According to r2SCAN+rVV10, the etch step (*Si)2(*SiH)SiBr + HCl(g) → (*Si)2SiBrCl + *SiH2 (HCl breaking the Si-Si dimer bond) on Si(100)-2×1 with the dangling bond of every dimer atom saturated by one H (supercell cross-section 1.18 nm²) has a r(Si–Cl) (newly formed bond, product) of 2.07 Å and a r(Si–H) (newly formed bond, product) of 1.48 Å.
At the LAK on r2SCAN geometries level, an In atom (bonded to 5 O; 3.97 Å from the defect) at interstitial H (charge -1; as H on metal; nearest metals Zn at 1.6 Å, In at 2.1 Å, Ga at 2.3 Å, Ga at 2.9 Å and Ga at 3.0 Å) in non-crystalline InGaZnO4 formed by cooling at 270 kelvin per picosecond (remark: such values missed their lab check, which had only other elements; a learned potential made the glass; usually not the lowest form at this charge) shows a ¹¹⁵In NMR quadrupolar coupling parameter C_Q of 341 MHz.